Simulation summary

| Crystal | Case | Functional | Remark | Result |
|---|---|---|---|---|
| GaN (P63mc) with Se on 2.08% of the N sites (9.2×10²⁰ cm⁻³) | periodic array of neutral dopants, at the undoped r2SCAN lattice, no spin-orbit coupling | HSE06 on r2SCAN geometries | not checked against measurements | dopant scattering potential for electrons (rms matrix element times cell volume, between states 0.61 Å⁻¹ apart and 1.21 eV from the band edge) 64 eV Å³ |
| free-standing Hf0.5Zr0.5O2 slab (parent phase: polar orthorhombic Pca21, orientation: (111), cation layers: 4) | P ∥ c, alternating Hf/Zr planes, 1 × (OH⁻ on the P+ face, H⁺ on the P− face) adsorbed per 45 Å² | one-shot HSE06 on r2SCAN+rVV10 orbitals and geometries | not checked against measurements; sensitive to the arrangement of H | change in ionisation energy from the bare film (from the bulk band edge, mean of both faces) -0.56 eV |